Computed values

Formula & Space group & System & Theory & Remark & Result \\
\hline
LaPd & Pnma, #62 & Zr_La defect, doped with 6.25% zirconium & DFT (r2SCAN) & - & a-axis length 7.391 Å; b-axis length 4.725 Å; c-axis lattice parameter 5.749 Å; average bond length at the dopant site (7 nearest neighbors) 2.894 Å; relative change in volume per atom -1.764 % \\
CoTeBr & R3m & - & r2SCAN+rVV10 & - & a-axis length 3.592 Å; c-axis lattice parameter 18.80 Å; density 6.319 g cm⁻³; mean nearest-neighbour distance 2.503 Å; Co–neighbour distance averaged over the 6 closest atoms 2.505 Å \\
Sc4InSnC2 & P-6m2 & La substituting for Sc (site 1 of 2), 1 in 16 & DFT (r2SCAN) & - & a-axis length 3.403 Å; c-axis lattice parameter 15.16 Å; average bond length at the dopant site (3 nearest neighbors) 2.550 Å; relative change in volume per atom 3.430 % \\
Si5C & P-3m1, #164 & Ge_C defect, site fraction 1/6 & DFT (r2SCAN) & - & a-axis length 3.646 Å; c-axis lattice parameter 18.02 Å; average bond length at the dopant site (4 nearest neighbors) 2.427 Å; relative change in volume per atom 3.272 % \\
CaLa2Bi9 & P4/mmm, #123 & - & DFT (r2SCAN) & - & a-axis length 4.870 Å; c-axis lattice parameter 15.81 Å \\
Na2MgIrO4 & P2/m & Cl substituting for O (6-fold site), 1 in 16 & DFT (r2SCAN) & - & a-axis length 5.307 Å; b-axis length 3.162 Å; c-axis lattice parameter 5.626 Å; average bond length at the dopant site (6 nearest neighbors) 2.438 Å; relative change in volume per atom 3.869 % \\
Y2Pt2Sn & P4/mbm, #127 & Ag_Pt defect, site fraction 1/12 & DFT-PBEsol & - & a-axis length 7.651 Å; c-axis lattice parameter 3.675 Å; average bond length at the dopant site (9 nearest neighbors) 2.976 Å; relative change in volume per atom 0.591 % \\
Tl2TiFCl4 & P4/mmm & - & hybrid DFT (HSE06) & - & a-axis length 7.603 Å; c-axis lattice parameter 3.961 Å \\
ZnMoF6 & - & sheet & DFT (r2SCAN) & - & a-axis length 6.310 Å; b-axis length 7.954 Å; thickness excluding van der Waals radii 2.470 Å \\
Cd4Zn2SeTe5 & P1, #1 & - & DFT (r2SCAN) & - & a-axis length 4.459 Å; b-axis length 7.363 Å; c-axis lattice parameter 11.84 Å \\
double perovskite Ba2LaIrO6 & R-3, #148 & F_O defect, site fraction 1/18 & DFT (r2SCAN) & - & a-axis length 6.073 Å; c-axis lattice parameter 14.88 Å; d_avg (doped site to nearest atom) 2.132 Å; relative change in volume per atom 0.693 % \\
Ca2Pd9Sb4 & P-3m1, #164 & Y_Ca defect, doped with 16.7% yttrium & DFT (r2SCAN) & doubtful: the cells may differ in a second way, such as a distortion that only some of them made, so their differences needn't come from the stated change & a-axis length 4.515 Å; c-axis lattice parameter 16.28 Å; average bond length at the dopant site (14 nearest neighbors) 3.205 Å; relative change in volume per atom 0.331 % \\